Q: What does HSE06 hybrid DFT give for a vacancy on the oxygen sublattice in Hf3TiO8 [No. 2] (site multiplicity 2, Wyckoff letter i, coordinates 0.43, 0.66, 0.92) (remark: further charges may be stable)?
A: The trap level Et − Ev (+1/+2) is 3.96 eV, the trap depth Ec − Et (+1/+2) is 0.71 eV, the trap level Et − Ev (0/+1) is 4.18 eV and the trap depth Ec − Et (0/+1) is 0.49 eV.

Task: estimate the r2SCAN meta-GGA result for YPd [No. 63].
Answer: calculated band gap 0.0 eV